DFT results

r2SCAN+rVV10 gives polar o-ZrO2 with 6.25% of the cations replaced by Er and 1.56% of the O sites left vacant as compensation ((001) film at +2% biaxial strain, one quasi-random Zr30Er2O63 cell, uniform polarization reversal with oxygen crossing the cation planes, through Pbcm) (remark: 4f levels left out) a transition-state cell volume normalized per cation site of 34.04 Å3 and a theoretical bandgap energy (at the transition state) of 3.31 eV. r2SCAN+rVV10 predicts that centrosymmetric orthorhombic (Pbcn) HfO2 with Y dopants on 12.5% and W dopants on 6.25% of the metal sites (stress-free, one quasi-random Hf26Y4W2O64 cell) has a crystal volume per cation-sublattice site of 36.91 Å3. r2SCAN+rVV10 predicts that ZrO2, orthorhombic Pbca, antipolar, V_O site fraction 3.12%, uncompensated (clamped to the polar phase's (001) plane at -2% biaxial strain, in its own lowest orientation, Zr32O62 cell) has a crystal volume per cation-sublattice site of 33.69 Å3 and an average biaxial film stress σ_f (compressive negative) of 1.2 GPa. r2SCAN+rVV10 predicts that polar orthorhombic (Pca21) HfO2 with Y on 12.5% of the cation sites and compensating vacancies on 3.12% of the O sites ((001) film at 0% biaxial strain, one quasi-random Hf28Y4O62 cell, lowest unconstrained path found for polarization reversal in 32 formula units) has a transition-state cell volume normalized per cation site of 33.82 Å3 and a theoretical bandgap energy (at the transition state) of 4.48 eV. r2SCAN+rVV10 predicts that polar o-ZrO2 with 6.25% of the cations replaced by Nd and 1.56% of the O sites left vacant as compensation ((001) film at +2% biaxial strain, one quasi-random Zr30Nd2O63 cell, uniform polarization reversal through the tetragonal structure) (remark: the band's highest image may be no saddle; the tetragonal structure is distorted; 4f levels left out) has a transition-state cell volume normalized per cation site of 35.59 Å3 and a theoretical bandgap energy (at the transition state) of 3.84 eV. r2SCAN+rVV10 predicts that planar-constrained hexagonal h-AlN with 12.5% of the cations replaced by Sr and 12.5% by Ge (stress-free, one quasi-random Al36Sr6Ge6N48 cell) has a crystal volume per cation-sublattice site of 21.94 Å3 and a ratio of the c to the a lattice parameter of 1.276. r2SCAN+rVV10 predicts that orthorhombic antipolar ZrO2 (space group No. 61, Pbca) containing magnesium on 6.25% and niobium on 12.5% of its cation sites (stress-free, one quasi-random Zr26Nb4Mg2O64 cell) has a crystal volume per cation-sublattice site of 33.12 Å3. r2SCAN+rVV10 gives wurtzite GaN co-doped with Sr (25% of cation sites) and Zr (25% of cation sites) (stress-free, one quasi-random Ga24Sr12Zr12N48 cell, uniform polarization reversal through the layered hexagonal structure) a transition-state cell volume normalized per cation site of 28.37 Å3, a c/a ratio at the saddle point of 1.274 and a theoretical bandgap energy (at the transition state) of 1.49 eV. r2SCAN+rVV10 predicts that zinc blende Al0.67Sc0.33N with P on 2.08% of the anion sites (stress-free, one quasi-random Al32Sc16PN47 cell) has a crystal volume per cation-sublattice site of 23.58 Å3. r2SCAN+rVV10 gives P42/nmc HfO2 with S replacing 6.25% of the anions (stress-free, Hf32O60S4 cell) (remark: the tetragonal cell is distorted, and is tetragonal only on average) a crystal volume per cation-sublattice site of 34.92 Å3. r2SCAN+rVV10 predicts that sphalerite-structure Al0.75Sc0.25N:(Mg,Ti) with 8.33 at.% Mg and 8.33 at.% Ti relative to all cations (stress-free, one quasi-random Al28Sc12Ti4Mg4N48 cell) has a crystal volume per cation-sublattice site of 23.33 Å3. r2SCAN+rVV10 gives polar orthorhombic (Pca21) HfO2 with Gd on 6.25% of the cation sites and compensating vacancies on 1.56% of the O sites ((111) film at +2% biaxial strain, one quasi-random Hf30Gd2O63 cell, uniform polarization reversal with oxygen crossing the cation planes, through Pbcm) (remark: 4f levels left out) a transition-state cell volume normalized per cation site of 33.77 Å3 and a theoretical bandgap energy (at the transition state) of 3.93 eV. r2SCAN+rVV10 predicts that t-phase Hf0.5Zr0.5O2 (space group P42/nmc) with 3.12 cation% Ca and 6.25 cation% Ta (stress-free, one quasi-random Zr15Hf14Ta2CaO64 cell) (remark: the tetragonal cell is distorted, and is tetragonal only on average) has a crystal volume per cation-sublattice site of 33.43 Å3. r2SCAN+rVV10 gives polar o-HfO2 with 6.25% of the cations replaced by La and 1.56% of the O sites left vacant as compensation ((001) film at -2% biaxial strain, one quasi-random Hf30La2O63 cell, uniform polarization reversal through the tetragonal structure) (remark: the tetragonal structure is distorted) a transition-state cell volume normalized per cation site of 33.00 Å3 and a theoretical bandgap energy (at the transition state) of 4.61 eV. r2SCAN+rVV10 gives wurtzite AlN co-doped with Be (8.33% of cation sites) and Ti (8.33% of cation sites) (stress-free, one quasi-random Al40Be4Ti4N48 cell, lowest unconstrained path found for polarization reversal in 48 formula units) a transition-state cell volume normalized per cation site of 21.00 Å3, a c/a ratio at the saddle point of 1.605 and a theoretical bandgap energy (at the transition state) of 2.25 eV. r2SCAN+rVV10 gives wurtzite GaN co-doped with Be (16.7% of cation sites) and Zr (16.7% of cation sites) (stress-free, one quasi-random Ga32Be8Zr8N48 cell, lowest unconstrained path found for polarization reversal in 48 formula units) a transition-state cell volume normalized per cation site of 22.98 Å3, a c/a ratio at the saddle point of 1.588 and a theoretical bandgap energy (at the transition state) of 2.29 eV. r2SCAN+rVV10 predicts that zinc blende ZnO with Na on 16.7% of the cation sites and B on 16.7% of the cation sites (stress-free, one quasi-random Zn32Na8B8O48 cell) has a crystal volume per cation-sublattice site of 22.38 Å3. r2SCAN+rVV10 gives polar o-ZrO2 with 6.25% of the cations replaced by Lu and 1.56% of the O sites left vacant as compensation ((111) film at -2% biaxial strain, one quasi-random Zr30Lu2O63 cell, uniform polarization reversal through the tetragonal structure) a transition-state cell volume normalized per cation site of 33.60 Å3 and a theoretical bandgap energy (at the transition state) of 4.06 eV. r2SCAN+rVV10 predicts that polar o-Hf0.5Zr0.5O2 with 6.25% of the cations replaced by Ca and 3.12% of the O sites left vacant as compensation ((001) film at -2% biaxial strain, one quasi-random Hf15Zr15Ca2O62 cell, lowest unconstrained path found for polarization reversal in 32 formula units) has a transition-state cell volume normalized per cation site of 32.93 Å3 and a theoretical bandgap energy (at the transition state) of 3.99 eV. r2SCAN+rVV10 predicts that polar o-ZrO2 with 3.12% of the cations replaced by Be and 1.56% of the O sites left vacant as compensation ((111) film at +2% biaxial strain, one quasi-random Zr31BeO63 cell, lowest unconstrained path found for polarization reversal in 32 formula units) has a transition-state cell volume normalized per cation site of 34.58 Å3 and a theoretical bandgap energy (at the transition state) of 4.20 eV. r2SCAN+rVV10 predicts that polar orthorhombic ZrO2 (space group Pca2₁) (clamped to the polar phase's (011) plane at -2% biaxial strain, in its own lowest orientation) has a crystal volume per cation-sublattice site of 33.17 Å3 and an average biaxial film stress σ_f (compressive negative) of -7.7 GPa. r2SCAN+rVV10 predicts that sphalerite-structure ZnO:(Li,Sc) with 8.33 at.% Li and 8.33 at.% Sc relative to all cations (stress-free, one quasi-random Zn40Li4Sc4O48 cell) has a crystal volume per cation-sublattice site of 23.52 Å3. r2SCAN+rVV10 gives polar orthorhombic (Pca21) ZrO2 with La on 6.25% of the cation sites and W on 3.12% of the cation sites (stress-free, one quasi-random Zr29La2WO64 cell, uniform polarization reversal with the polar and spacer layers swapping roles) a transition-state cell volume normalized per cation site of 34.74 Å3 and a theoretical bandgap energy (at the transition state) of 3.13 eV. r2SCAN+rVV10 gives planar-constrained hexagonal h-AlN with 8.33% of the cations replaced by Ca and 8.33% by Hf (clamped to the wurtzite phase's (0001) plane at +3% biaxial strain, one quasi-random Al40Ca4Hf4N48 cell) a crystal volume per cation-sublattice site of 20.70 Å3, a ratio of the c to the a lattice parameter of 1.331 and an average biaxial film stress σ_f (compressive negative) of -10.7 GPa.